formula; space group; system; method; remark; result
NaLiNi2O4; P-1, No. 2; -; WC; doubtful; heat of formation -1.38 eV/atom
Ti4CuGaN2; P-6m2, No. 187; -; PBEsol+DMFT; -; "long-time d-shell moment in the paramagnet (maximum over sites) 0.097 μ_B; largest unscreened (instantaneous) d-shell local moment 1.550 μ_B; mass enhancement factor 1.161"
TiTaNb6; Amm2; -; vdW-DF; -; calculated band-gap energy 0.00 eV
Zr4CN; Cmmm; +2% biaxial strain in the (010) plane, other dimensions held; TM; -; "average DOS within approximately ±0.2 eV of the Fermi level 0.593 states/eV per atom; mean in-plane normal stress in the tension-positive convention 7.802 GPa"
CoIn2; I4/mcm, No. 140; -; HSE06; doubtful; incompressibility 103 GPa
SnSi6C7; R3m; -; PET-OMAD-S (machine-learned potential); -; heat of formation -0.04 eV/atom
Mg4SiGe; R-3m; -; r²SCAN; -; "unit cell dimension a 4.485 angstrom; length of lattice vector c 21.96 angstrom; calculated density 2.578 g/cm³; avg. NN distance rNN 2.743 angstrom"
AgGaSe2O8; C2/m, No. 12; -3% biaxial strain in (001), no Poisson relaxation; PBEsol; -; "energy relative to the unstrained structure 13.94 meV per atom; mean in-plane normal stress in the tension-positive convention -5.865 GPa"
RbSrCO3F; P-6m2, No. 187; +2% biaxial strain parallel to (10-10); r2SCAN+D3(BJ)-ATM; -; calculated minimum direct energy gap 4.704 eV
BaSrIn2O6; Fm-3m, No. 225; -; r²SCAN; -; "calculated density 6.248 g/cm³; avg. NN distance rNN 2.264 angstrom; unit cell dimension a 8.365 angstrom; average nearest-neighbor distance around Ba (CN = 12) 2.957 angstrom; average nearest-neighbor distance around Sr (CN = 12) 2.957 angstrom"
Hf2CdN; Cmcm, No. 63; -; PBEsol; without LO-TO splitting; highest-frequency Γ mode without LO–TO splitting 565 cm⁻¹
EuAgSn3; I4mm; -; HSE06; -; heat of formation -0.32 eV/atom